First-principles data

At the transition-state theory on ωB97M(2)//PBE0-D3(BJ) level, the gas-phase reaction AlH2(OH) → AlH + H2O (remark: not checked against measurements) shows a log10(k∞/s⁻¹) at 200 °C of -21.2, a log10(k∞/s⁻¹) at 300 °C of -15.1 and a log10(k∞/s⁻¹) at 400 °C of -10.8.